Simulation summary

## Zn₂HgSSe₂ in P3m1, neutral S antisite on the Se site (next to 3 Hg and 1 Zn), 24-atom cell, chemical potentials of the pure elements
r2SCAN results
energy of formation: -0.2 eV